With r2SCAN+rVV10, we obtain for the (114) facet of AsAuCu$_{2}$S$_{4}$ (space group I$\bar{4}$2m) a surface energy of 0.46 J/m². Calculations on NdRuSi$_{2}$ (space group P2$_{1}$/m) with r²SCAN yield a shear modulus of 67 GPa and a Young's modulus of 172 GPa. Calculations on MoN$_{7}$ (space group P4mm) with GGA-PBEsol yield a density of 1.95 g/cm³, an energy above competing phases of 519 meV/atom and a states at Fermi level of 0.15 per eV per atom. Calculations on Ca2NbMoO6 (space group P21/c) with r²SCAN yield a formation energy of -2.90 eV per atom. Calculations on AlN$_{6}$Ta$_{3}$ (space group R$\bar{3}$) with r2SCAN+rVV10 yield a volume of 10.9 Å³ per atom. Calculations on Co$_{5}$P$_{2}$Si (space group P4/nmm) with r2SCAN+rVV10 (remark: the magnetic order is undecided) yield a largest atomic moment of 0.37 μB, a magnetisation of 0.01 T, a size of the spin polarisation at Fermi level of 5 % and a lead of parallel spins over the best other order of -3 meV per magnetic atom. With r2SCAN+rVV10, we obtain for Mg$_{3}$O$_{5}$Se (space group P$\bar{1}$) a density of 3.36 g/cm³, an energy above competing phases of 185 meV/atom and a cohesive energy of 4.67 eV/atom. Calculations on Hf4Mo5Mn3 (space group P-6m2) with r²SCAN yield a formation energy of -0.14 eV per atom.